Simulation summary

r²SCAN run on GaAl2P2N [Imm2], (100) surface, 9.0 Å film (remark: doubtful: it includes the strain energy of another functional's geometry) finished: surface energy γ = 0.97 J/m2